Simulation summary

r2SCAN+rVV10 run on w-AlN:In with In at 33.3% of cation sites, (0001) film at -3% biaxial strain, one quasi-random Al32In16N48 cell finished: mean in-plane Born effective charge of Al (plane normal to c) = 2.56 e, average Born effective charge of Al, ∥ c = 2.71 e, mean in-plane Born effective charge of In (plane normal to c) = 2.68 e, average Born effective charge of In, ∥ c = 2.84 e, mean in-plane Born effective charge of N (plane normal to c) = -2.60 e, average Born effective charge of N, ∥ c = -2.75 e
B2GP-PLYP-D3(BJ)//ωB97X-D3(BJ) run on PH2 + Br channel of gas-phase PH2Br dissociation (remark: not checked against measurements) finished: BDE at 0 K = 2.64 eV
CCSD(T) with measured sublimation enthalpies and rev-vdW-DF2's formation energy of the solid run on reaction 3 Mo(C6H6)2(g) + 1/3 Si3H8(g) → Mo3Si(s) + 6 C6H6(g) + 4/3 H2(g) finished: reaction enthalpy at 298 K = -6.53 eV
DFT-r2SCAN run on IrAl (space group Pm-3m), freestanding 3.14 nm thick membrane with (100) surface orientation, made, 21 atomic layers, both faces Al-terminated, 300 K, current along [011] (remark: not checked against measurements; magnetic here, unlike the bulk, perhaps spuriously) finished: ballistic electrical conductance per unit width with a rigid -0.2 eV shift of the Fermi level = 10.9 G₀/nm, ballistic electrical conductance per unit width with a rigid -0.1 eV shift of the Fermi level = 11.6 G₀/nm, ballistic electrical conductance per unit width with a rigid +0.1 eV shift of the Fermi level = 14.5 G₀/nm, ballistic electrical conductance per unit width with a rigid +0.2 eV shift of the Fermi level = 17.2 G₀/nm